Computed values

Within GFN1-xTB (tight binding), Al4P3Sb (Cm) (+3.6% [010]/[001] shear strain) is found to have a ΔE vs. the undeformed cell of 3.110 meV/atom and a τ_shear of 1.265 GPa. Within RPBE, a 2D slab of Hf3Zr2S10 (uniaxially strained by +1.5% along a shortest lattice vector) is found to have a directional harmonic mean hole mass ⟨1/mh*⟩⁻¹ of 0.265 m_0. Within LDA (VWN), β-Ti is found to have a mean density of states in a window of roughly ±0.2 eV centred on EF of 2.291 states/eV per atom and a mean carrier speed at the Fermi energy of 2.992 10⁵ m/s. V2TaNbO8 (C222) (-1.5% biaxial strain parallel to (001)) was studied in DFT-PBE, where its volume equals 12 Å³/atom.